crystal, system, method, shortest Nb-Nb distance [Å], energy required to deform the sheet [eV]
one Nb atom on free-standing monolayer 1H-MoS2 with Nb in place of one Mo, at the transition state for passing through, r2SCAN+rVV10, 2.87, 7.41